Calculations on NiPdCuSn (I-4m2) with r2SCAN meta-GGA yield a Vzz(Sn) of -5.36 ×10²¹ V/m² and an EFG asymmetry (Sn) of 0.00.
Calculations on Y6Ru5Au (Immm) with r2SCAN meta-GGA yield a mean imaginary part of the interband dielectric function from 800 to 2500 nm of 28.
With r2SCAN meta-GGA, we obtain for Ca4Ni3C5 (C2/m) a bulk modulus B of 87 GPa.
With r2SCAN meta-GGA, we obtain for V5Pd (Cmmm) a free-carrier plasma frequency of 3.68 eV, a r.m.s. Fermi speed of 2.99 ×10⁵ m/s, a product of resistivity and mean free path of 11.7 ×10⁻¹⁶ Ω m², a lowest free-carrier plasma energy of 2.74 eV, a largest principal value of ωp of 4.10 eV and a resistivity–mean free path product along the best axis of 9.46 ×10⁻¹⁶ Ω m².
With r2SCAN meta-GGA, we obtain for BaCuIn2 (Cmcm) an optical absorption per unit volume of a small spherical particle in water between 400 and 700 nm of 16 μm²/μm³ and an optical absorption per unit volume of a small spherical particle in water between 700 and 1350 nm of 6.5 μm²/μm³.
Calculations on V2MnB2 (Immm) with r2SCAN meta-GGA yield an ε2^inter(3 eV) of 21 and an ε2^inter(5 eV) of 11.
With r2SCAN with spin–orbit coupling, we obtain for PbTiWO6 (P-31c) a valence-band spin splitting Δv of 0.00 meV, a valence-band linear Rashba/Dresselhaus spin-splitting coefficient of 0.00 eV Å, a conduction-band spin splitting Δc of 0.00 meV and a conduction-band spin-splitting constant α of 0.00 eV Å.
Calculations on Hf3Se4 (C2/m) with r2SCAN meta-GGA yield a mean net atomic charge of Hf from Bader analysis of 1.64 e and a mean net atomic charge of Se from Bader analysis of -1.23 e.
Calculations on EuSbBS4 (Pnma) with r2SCAN meta-GGA yield a Vzz(Eu) of -4.08 ×10²¹ V/m², an EFG asymmetry (Eu) of 0.69, a modulus of the europium nuclear quadrupole coupling e²Qq/h of 89.1 MHz, a highest nuclear quadrupole resonance frequency of europium of 24.8 MHz, a Vzz(Sb) of -28.7 ×10²¹ V/m² and an EFG asymmetry (Sb) of 0.43.
With r2SCAN+rVV10, we obtain for Ba5Sr5Bi6 (Amm2) (remark: metallic, and in good metals electrons carry most of the heat) a K/μ of 1.48, a longitudinal sound velocity of 3.00 km/s, a transverse speed of sound of 1.79 km/s, a mean sound velocity vm of 1.98 km/s, a Debye temperature θD of 171 K and a minimum lattice thermal conductivity of 0.31 W/(m K).
With r2SCAN meta-GGA, we obtain for Ti5Pd5Pt2 (C2/m) a L* value of 78, an a* of 1, a CIELAB b* of -1 and a chroma C* of 1.
Calculations on AuSCl5 (P2_1/c) with r2SCAN+rVV10 shifted to the HSE06 gap yield a direct absorption edge (α = 1 μm⁻¹) of 2.94 eV, a calculated absorption edge offset above Eg of 0.05 eV, a direct absorption edge (α = 10 μm⁻¹) of 3.08 eV, an α at 589 nm (direct transitions only) of 0.00 per μm and an ideal solar cell efficiency for a 0.5 μm thick absorber with direct absorption only of 5.2 %.
With r2SCAN+rVV10, we obtain for K2Y2UTe6 (C2/m) a Vzz(K) of -0.83 ×10²¹ V/m², an EFG asymmetry (K) of 0.05, a modulus of the potassium nuclear quadrupole coupling e²Qq/h of 1.21 MHz, a highest nuclear quadrupole resonance frequency of potassium of 0.606 MHz, a Vzz(Y) of 0.138 ×10²¹ V/m² and an EFG asymmetry (Y) of 0.40.
With r2SCAN meta-GGA, we obtain for Zn9In3Ga2 (Immm) a mean net atomic charge of Zn from Bader analysis of -0.06 e, a mean net atomic charge of In from Bader analysis of 0.28 e and a mean net atomic charge of Ga from Bader analysis of -0.13 e.
With r2SCAN+rVV10, we obtain for KLuPo2 (R-3m) an electron effective mass m* of 0.45 m_e.
With HSE06 hybrid DFT, we obtain for K8Sb2Te (Immm) a calculated VBM–CBM gap of 1.20 eV.
With r2SCAN meta-GGA, we obtain for Mg2Ir3PdSi4 (P-4m2) an optical absorption per unit volume of a small spherical particle in water between 400 and 700 nm of 18 μm²/μm³ and an optical absorption per unit volume of a small spherical particle in water between 700 and 1350 nm of 4.8 μm²/μm³.
With r2SCAN meta-GGA, we obtain for Y2CoGa2 (C2/m) an elastic constant C11 of 112 GPa, an elastic constant C12 of 53.4 GPa, an elastic constant C13 of 44.3 GPa, an elastic constant C22 of 131 GPa, an elastic constant C23 of 44.9 GPa and an elastic constant C33 of 150 GPa.
Calculations on TiMnIr2 (Fm-3m) with r2SCAN meta-GGA yield a DOS at EF of 0.12 per eV per atom.
With r2SCAN meta-GGA, we obtain for AgScSi2O6 (C2/c) a NN Si–O separation of 1.60 angstrom, a NN Sc–O separation of 2.03 angstrom and a NN Ag–O separation of 2.49 angstrom.
With r2SCAN meta-GGA, we obtain for Y3Ir7Si4 (C2/m) an Y 4d PDOS per atom integrated over occupied states of 2.2, an EF-referenced center of mass of the occupied Y 4d partial DOS of -3.16 eV, an Ir 5d PDOS per atom integrated over occupied states of 8.1, an EF-referenced center of mass of the occupied Ir 5d partial DOS of -3.09 eV, a Si 3p PDOS per atom integrated over occupied states of 2.8 and an EF-referenced center of mass of the occupied Si 3p partial DOS of -4.35 eV.
With r2SCAN+U, we obtain for BaGdCuFeO5 (P4mm) an average volume per atom of 13.0 A^3/atom.
With r2SCAN+rVV10, we obtain for ZrVTe4 (C2/m) a Bader volume averaged over Zr sites of 14.7 Å³, a Bader volume averaged over V sites of 12.0 Å³ and a Bader volume averaged over Te sites of 36.0 Å³.
Calculations on BaPd2In9 (P6/mmm) with r2SCAN meta-GGA yield an optical absorption per unit volume of a small spherical particle in water between 400 and 700 nm of 12 μm²/μm³ and an optical absorption per unit volume of a small spherical particle in water between 700 and 1350 nm of 2.5 μm²/μm³.